Calculated properties

r²SCAN on HSE06 geometries gives Feᵢ in corundum (Al₂O₃) (charge +1, spin 3/2, about Ci symmetry, nucleus: Al with 6 O at 1.84 to 1.97 Å, 3.68 Å from the atom with the most spin, mean of 2 alike) (remark: the sign means little, as η is near 1) a ²⁷Al C_Q of -2.25 MHz.